First-principles data

| Formula | Symmetry | System | Theory | Result |
|---|---|---|---|---|
| cubic diamond (carbon) | - | substitutional O dopant neighboring a substitutional Mg dopant, charge +2, spin 1, about C3v symmetry, nucleus: C with 4 C at 1.49 to 1.55 Å, 1.49 Å from the atom with the most spin, mean of 6 alike | PBEsol on HSE06 geometries | A_iso(¹³C) -4.63 MHz; axial component b of the carbon-13 hyperfine tensor (A∥ = a + 2b) 1.49 MHz; spin density integrated over the atom's Voronoi cell 0.019 electrons |
| 4H-SiC | P63mc | Si on C's site next to Ti on Si's site, 4H polytype, charge +1, spin 1/2, on the quasi-cubic site of C and the quasi-cubic site of Si, about C3v symmetry, nucleus: C with 3 Si at 1.86 to 1.90 Å and 1 Ti at 1.97 Å, 3.02 Å from the atom with the most spin, mean of 3 alike | HSE06 | A_iso(¹³C) 6.07 MHz; axial component b of the carbon-13 hyperfine tensor (A∥ = a + 2b) 4.54 MHz; spin density integrated over the atom's Voronoi cell 0.039 electrons; s-projected spin magnetization within the atom's PAW sphere 0.001 electrons; site-projected net spin of p character (PAW sphere) 0.020 electrons |